Calculated properties

Q: What does a collision-limit estimate on PBE0-D3(BJ) give for the gas-phase reaction Ru(EtCp)Me(CO)2 → Ru(EtCp)(CO)2 + Me (remark: not checked against measurements)?
A: The maximum possible log10 k∞ at 200 °C, k∞ in s⁻¹ is -6.1, the maximum possible log10 k∞ at 300 °C, k∞ in s⁻¹ is -1.8 and the maximum possible log10 k∞ at 400 °C, k∞ in s⁻¹ is 1.2.

Q: What does LC-ωPBE-D3(BJ)/SMD//B3LYP-D4 with no outer waters give for the aqueous conversion of [Cu(S2O3)(H2O)3]⁻ (roughly seesaw, singlet, ligand bound by 1 S) to [Cu(S2O3)(H2O)]⁻ (linear, singlet, ligand bound by 1 S) (balanced by liquid water; ligand, in any protonation state: thiosulfate) (remark: not checked against measurements)?
A: The standard free energy change ΔG° at 25 °C is -8.3 kJ/mol.

Task: estimate the r2SCAN+rVV10 result for a full inhibitor layer of acetic acid (bound by AcOH + OH* → C2H3O2* + H2O) on hydroxylated m-ZrO2(-111) with 4.5 bridging OH/nm² (supercell area 1.33 nm², surface density 4.5 molecules per nm²).
Answer: E_HOMO − E_vac of the slab -5.70 eV and slab CBM position on the absolute (vacuum) energy scale -1.26 eV

Q: What does ωB97M(2)//PBE0-D3(BJ) give for the gas-phase reaction Hf(NMe2)3(OH) → Hf(NMe2)2(OH) + NMe2 (remark: not checked against measurements)?
A: The bond dissociation enthalpy at 298 K is 393.6 kJ/mol.

Task: estimate the ωB97M-V//ωB97X-D3(BJ) result for the gas-phase dissociative electron attachment e⁻ + SiMe3(tBu) → SiMe2(tBu) + CH3⁻ (remark: not checked against measurements).
Answer: thermochemical threshold at 0 K 3.98 eV

Task: estimate the r2SCAN+rVV10 result for Sr-substituted m-phase ZrO2 (P21/c) with a Sr cation fraction of 6.25% and a compensating O-vacancy fraction of 3.12% (on a (001) polar-phase template at -2% epitaxial strain, in its own energetically favored orientation, one Zr30Sr2O62 quasirandom configuration) (remark: not checked against measurements).
Answer: one third of the trace of the static dielectric tensor at fixed strain 20.2, strain-clamped static relative permittivity normal to the film, longest cell axis out of plane and unique twofold axis in plane 17.2, mean electronic dielectric constant 4.78, lowest principal clamped static permittivity ε^S 17.2, middle eigenvalue of the static dielectric tensor at fixed strain 20.2 and greatest principal value of the static relative permittivity tensor at zero strain change 23.1

Q: What does r2SCAN+rVV10 give for an unsupported 4-cation-layer Hf0.5Zr0.5O2 (111) slab cleaved from the monoclinic P21/c phase (Hf/Zr/Hf/Zr plane sequence, bare faces) (remark: not checked against measurements)?
A: The ⟨q_Bader⟩ of cations in cation layer 1 (surface layer = 1, average of both faces) is 2.63 e and the ⟨q_Bader⟩ of cations in cation layer 2 (surface layer = 1, average of both faces) is 2.66 e.

Q: What does r²SCAN give for a Ga atom (with a share of the trapped electrons; neighbours O at 1.86, 1.91 and 2.17 Å; nearest metal Ga at 2.53 Å; 2.53 Å from the defect) at interstitial H (charge -1; as a hydroxyl; nearest metals Zn at 2.4 Å, Zn at 2.5 Å, Ga at 2.5 Å, Zn at 2.9 Å and Zn at 3.1 Å) in amorphous InGaZnO4 (cooled at 270 K/ps) (remark: a learned potential made the glass; metals trap two of the electrons, and in HSE06 such forms are almost never as stable as charge +1)?
A: The change in s-orbital occupation in the atomic sphere relative to the same atom in the defect-free structure is 0.17.

Q: What does HSE06 give for Zr_Mo–V_S complex in free-standing monolayer 2H-MoS2 (remark: a lower bound, as the guest's own compounds aren't counted; not checked against measurements)?
A: The formation energy of the neutral defect (Mo-rich, Zr from hcp Zr) is 0.85 eV and the formation energy of the neutral defect (S-rich, Zr from hcp Zr) is -0.61 eV.

Q: What does rev-vdW-DF2 give for B-substituted TaSi2(10-12) (Si-terminated, one Si → B, site depth 0.4 Å) (B does not stay on-site when relaxed) (remark: this method missed its lab check on pure metals)?
A: The substitutional impurity formation energy (μ_B set by gaseous BH3 minus 3/2 H2, μ_Si by bulk solid Si) is 0.00 eV and the segregation energy relative to the equivalent site 4.2 Å below the surface (negative if this site is favored) is -0.41 eV.

Task: estimate the r2SCAN+rVV10 result for the reaction MoCp2H2 → MoH(C5H5)2* + H* (MoCp2H2 = bis(cyclopentadienyl)dihydridomolybdenum) on clean Ru(0001) surface (A = 1.01 nm² per cell) (remark: not checked against measurements; a structure isn't fully relaxed).
Answer: ΔE_rxn (separated reactants → adsorbed products) -2.73 eV

Task: estimate the binary-encounter-Bethe (BEB) theory on Hartree-Fock orbitals with an ωB97M-V threshold result for gaseous SbH2(OEt) (name: ethoxodihydridoantimony) (remark: not checked against measurements).
Answer: total electron-impact ionization cross section Q_ion(70 eV) 11.8 Å², total electron-impact ionization cross section Q_ion(100 eV) 11.4 Å², total electron-impact ionization cross section Q_ion(200 eV) 8.90 Å², total electron-impact ionization cross section Q_ion(500 eV) 5.18 Å² and total electron-impact ionization cross section Q_ion(1000 eV) 3.12 Å²

Q: What does rev-vdW-DF2 give for Ru(CO)4/RuSi(110) (CsCl-type, Ru/Si-terminated)?
A: The closest Ru(ads)–Si(surf) contact is 2.52 Å, the nearest-neighbor distance from adsorbate Ru to surface Ru is 2.86 Å, the closest C(ads)–Ru(surf) contact is 2.06 Å, the r_max(Ru–C), adsorbate-internal bonds is 2.14 Å and the r_max(C–O), adsorbate-internal bonds is 1.17 Å.

Task: estimate the r²SCAN result for the Ge_Ga–V_Ga pair in wurtzite GaN (charge -2, atom: Ge with 4 N at 1.79 to 1.91 Å, part of the defect).
Answer: ground-state Bader charge of Ge 2.02 e

Task: estimate the r2SCAN+rVV10 result for perovskite (SrTiO3)_4 containing 3 substitutional Ba at Sr positions (lowest arrangement found, (111) film at 0% biaxial strain, space group Pm, pseudocubic axes a ≤ b ≤ c) (remark: not checked against measurements; for one orientation of the dopants; omits the quantum motion that keeps real SrTiO3 non-polar; includes local shifts around the defects).
Answer: mean Ti polar displacement ⟨ua⟩ 0.079 Å, mean polar off-centring of titanium along the b axis 0.098 Å and average c-axis polar displacement of titanium atoms 0.098 Å

Q: What does ωB97M-V/C-PCM//B3LYP-D4 with no outer waters and a literature proton hydration energy give for the aqueous [VOF2(H2O)3]⁺/[VOF2(H2O)3] redox couple (remark: the same calculation in ωB97M-V/SMD missed its lab check)?
A: The standard electrode potential relative to the standard hydrogen electrode (SHE) is 2.07 V.